DFT results

Calculations on the band of the rock of CH3 bonded to Si (mixed with the antisymmetric Si-C stretch of CH3 bonded to Si; the 3rd highest in wavenumber of 3 such; 2 modes per cell) at the reacting site after the step N-H* + SiMe3(NMe2) → N-SiMe3* + HNMe2 on α-cristobalite SiO2(101) with 4.9 NH2 per nm² (1.6 nm² cell) with PBEsol (remark: such values missed their lab check in r2SCAN+rVV10; one of several forms of this termination; the product may have lower forms) yield an intensity-weighted mean harmonic frequency of 665 1/cm.
With RPBE on rescaled r²SCAN geometries, we obtain for a free-standing 0.76 nm diameter [110] nanowire of TiAl (P4/mmm) (indices of the four-atom cell, 8 atoms per repeat, as Al4Ti4) a maximum atomic magnetic moment of 1.03 μB, a minimum local magnetic moment (negative if antiparallel to the largest) of -0.03 μB and a net magnetic moment per 8-atom cell (sum of atomic moments) of 3.69 μB.
With ωB97X-D3(BJ), we obtain for gaseous SeS2⁺ (doublet, rearranged, cation of: selenium disulfide) a mode 1 harmonic frequency (3 modes sorted low to high) of 278 1/cm, a mode 2 harmonic frequency (3 modes sorted low to high) of 422 1/cm and a mode 3 harmonic frequency (3 modes sorted low to high) of 699 1/cm.
Calculations on a vacancy of Sn next to interstitial H in rutile SnO2 (P42/mnm) (in its lowest form at each charge) with DD-r²SCAN (remark: not checked against measurements) yield a triple acceptor level (-2/-3) above E<sub>v</sub> of 2.86 eV, a pressure coefficient of ε(-2/-3) − E<sub>V</sub> of 6 meV/GPa and a shift per unit pressure of the (-2/-3) trap depth measured from the conduction band edge, E<sub>C</sub> − E<sub>T</sub> of 48 meV/GPa.
With RPA+rSE@PBEsol//r²SCAN+rVV10, we obtain for SiCl<sub>4</sub> on the Si(100)-(2×1):Br surface, one Br on every dimer atom (intact molecule, surface coverage 0.85 nm^-2) (remark: not checked against measurements) an adsorption energy (negative if bound) of -0.30 eV.
Calculations on substitutional P on the O site (P<sub>O</sub>) in InGaZnO<sub>4</sub> (P2/m) (Ga and Zn ordered in rows, charge 0, spin 1/2, on the O site with 2 Ga and 2 Zn at a mean 2.03 Å, about Cs symmetry, nucleus: Zn with 4 O at 1.92 to 2.04 Å and 1 P at 2.42 Å, 2.42 Å from the atom with the most spin) with PBEsol on HSE06 geometries (remark: this charge is never the stable one; the isotropic part lacks core polarization) yield an isotropic part of the zinc-67 hyperfine coupling of 31.9 MHz and an axial hyperfine parameter b(⁶⁷Zn) (where A∥ = a + 2b) of 7.93 MHz.
With r²SCAN (VASP), we obtain for arsenic replacing antimony at the intrinsic stacking fault on the (111) plane in InSb (F-43m) (net charge 0 e) a Bader charge of As at the site nearest the fault plane of -0.7 e, a minimum As–In separation for the site nearest the fault plane of 2.703 Å, an off-center displacement of As at the site closest to the fault plane of 0.01 Å, a Bader charge of As far from the fault of -0.7 e, a d<sub>min</sub>(As–In) far from the fault of 2.701 Å and an off-center displacement of As far from the fault of 0.00 Å.
With r2SCAN, we obtain for a Si dangling bond (backed by three O) with added H near the interface of nitrided SiO2 on Si(110) (6.1 Å into the amorphous SiO2 from interface 1) (remark: one site in one model; this method missed its lab check) a relaxed Si-H bond length, charge 0 of 1.468 Å, a harmonic Si-H stretch wavenumber, charge state 0 of 2294 1/cm, a fundamental Si-H stretch frequency (anharmonic), charge state 0 of 2228 1/cm, a harmonic Si-D stretch wavenumber at charge state 0 of 1651 1/cm and an anharmonic stretch wavenumber of the Si-D bond, charge 0 of 1616 1/cm.